Simulation summary

| crystal | system | theory | remark | result |
|---|---|---|---|---|
| low-cristobalite SiO2(101) with 4.9 single silanol groups per square nanometre | reaction O-AlMe2* + O3 → O-AlMe(OOOMe)* (oxidant's insertion; following O-H* + AlMe3 → O-AlMe2* + CH4; the grafted Al is bonded to one O and one OH of the surface), surface supercell of 1.63 nm² | r2SCAN+rVV10 | - | Bader atomic charge Q(Al) of the reacting atom in the transition-state structure 2.46 e; Bader atomic charge Q(C) of the reacting atom in the transition-state structure -0.35 e |
| clean AlAs(110) | reaction As(CH3)3(g) → As(CH3)2* + CH3* (dissociative adsorption; As(CH3)2 goes to the As atom and CH3 to the Al atom) at two bonded surface atoms (bare Al and bare As), 1.36 nm² cell | r2SCAN+rVV10 | charges from the smooth valence density | effective Bader charge at the TS geometry of the Al atom taking part in the reaction 2.04 e; effective Bader charge at the TS geometry of the C atom taking part in the reaction -0.65 e |